crystal & space group & system & functional & density of states N(E) averaged over approximately EF ± 0.4 eV [states/eV per atom] \\
\hline
hexagonal LaRh2Zn3 & P6/mmm, #191 & neutral Rh_Zn defect, periodic cell with 36 atoms & DFT-r2SCAN & 0.526 \\
hexagonal Mo3Ru2Ni & P-6m2, #187 & - & DFT-PBEsol & 0.887 \\